Within DFT (PBEsol), the (11-20) surface of MgCd4S3Se2 [R3m] (6.3 Å film) is found to have a surface energy σ of 0.4 J m-2.
Mg2ZnN2(110) [I4/mmm] (thickness t = 8.8 Å) was studied in rev-vdW-DF2 (remark: doubtful: it includes the strain energy of another functional's geometry), where its surface energy σ equals 0.8 J m-2.
The (100) surface of Ru2Rh3Pt4 [C2/m] (5.5 Å film) was studied in DFT (r2SCAN), where its surface energy σ equals 2.8 J m-2.
BaNi3(11-20) [P63/mmc] (thickness t = 10.2 Å) was studied in PET-OMat-S (machine-learned potential), where its surface energy σ equals 1.1 J m-2.
Within PET-MAD-S 1.6 (machine-learned potential), BaAuAl2Ge(100) [I4mm] (thickness t = 13.3 Å) is found to have a surface energy σ of 1.0 J m-2.
Within DFT (PBEsol), Ga4AlP4Sb(010) [Cm] (thickness t = 5.9 Å) is found to have a surface energy σ of 0.8 J m-2.
Within WC, BaAuSn(11-20) [P-6m2] (thickness t = 9.8 Å) (remark: doubtful: it includes the strain energy of another functional's geometry) is found to have a surface energy σ of 0.9 J m-2.
Within DFT (r2SCAN), the (100) surface of Fr2MgF4 [I4/mmm] (6.3 Å film) is found to have a surface energy σ of 0.4 J m-2.
Within PET-OMat-S (machine-learned potential), LaYCu2(110) [Fm-3m] (thickness t = 7.5 Å) is found to have a surface energy σ of 0.8 J m-2.
Zr3C(11-20) [R-3m] (thickness t = 9.7 Å) was studied in hybrid DFT (HSE06) (remark: doubtful: it includes the strain energy of another functional's geometry), where its surface energy σ equals 2.2 J m-2.
Within hybrid DFT (HSE06), SnSi3CGe3(010) [Amm2] (thickness t = 16.5 Å) (remark: doubtful: it includes the strain energy of another functional's geometry) is found to have a surface energy σ of 0.4 J m-2.
Within DFT (r2SCAN), inverse trirutile Cr2TeO6(001) (thickness t = 13.7 Å) is found to have a surface energy σ of 1.6 J m-2.
Within HISS, BiInS3(001) [Pnma] (thickness t = 19.5 Å) (remark: doubtful: it includes the strain energy of another functional's geometry) is found to have a surface energy σ of 0.1 J m-2.
LaNbSi3(11-20) [P63/mmc] (thickness t = 12.4 Å) was studied in PET-MAD-S 1.6 (machine-learned potential), where its surface energy σ equals 1.6 J m-2.
V3Mo3Si2(10-10) [R32] (thickness t = 5.8 Å) was studied in DFT (r2SCAN), where its surface energy σ equals 3.0 J m-2.
Within DFT (r2SCAN), Y2RhAl4Ge2(101) [I4/mmm] (thickness t = 8.1 Å) is found to have a surface energy σ of 1.4 J m-2.
Within DFT (r2SCAN), Pb3Zn2S5(010) [C2/m] (thickness t = 4.1 Å) is found to have a surface energy σ of 0.2 J m-2.
The (110) surface of Ba4Mg5La [P4/mmm] (8.9 Å film) was studied in hybrid DFT (HSE06) (remark: doubtful: it includes the strain energy of another functional's geometry), where its surface energy σ equals 0.5 J m-2.
Within DFT (PBEsol), HgTl(110) [Pm-3m] (thickness t = 5.3 Å) is found to have a surface energy σ of 0.3 J m-2.
Within DFT (r2SCAN), the (100) surface of SrIr2SnSb [P4/nmm] (8.8 Å film) is found to have a surface energy σ of 0.9 J m-2.
Within DFT-LDA, Mg2InBi(001) [Pmmn] (thickness t = 10.5 Å) (remark: doubtful: it includes the strain energy of another functional's geometry) is found to have a surface energy σ of 0.5 J m-2.
TiNb2Mo(110) [F-43m] (thickness t = 9.1 Å) was studied in DFT-LDA (remark: doubtful: it includes the strain energy of another functional's geometry), where its surface energy σ equals 2.4 J m-2.
Within DFT-LDA, the (11-20) surface of Be2Hf [P6/mmm] (5.6 Å film) (remark: doubtful: it includes the strain energy of another functional's geometry) is found to have a surface energy σ of 2.7 J m-2.
Mg2LaAu4Zn(11-20) [R-3m] (thickness t = 11.3 Å) was studied in HSEsol (remark: doubtful: it includes the strain energy of another functional's geometry), where its surface energy σ equals 1.0 J m-2.